Simulation summary

- GeMg2SiSr2 (P4mm), -1.5% strain applied along the [110] axis: DFT-r2SCAN (remark: without LO-TO splitting) highest Γ-point phonon frequency 299 cm⁻¹
- Al8NP7 (P-4m2): DFT-PBEsol (remark: without LO-TO splitting) highest Γ-point phonon frequency 539 cm⁻¹
- HgTe2Zn (P3m1), +3% biaxial strain parallel to (11-20), zero out-of-plane strain: DFT-PBEsol (remark: without LO-TO splitting) highest Γ-point phonon frequency 164 cm⁻¹
- Ag2MgSe4Si (I-4): DFT-PBEsol (remark: without LO-TO splitting) highest Γ-point phonon frequency 389 cm⁻¹